DFT results

Cs2ThBrCl4I [I4mm] by DFT-HSE06 (remark: doubtful: it includes the strain energy of another functional's geometry) => energy relative to the composition-weighted average of Cs2ThBr5I and Cs2ThCl5I in their I4mm forms -1.095 meV/atom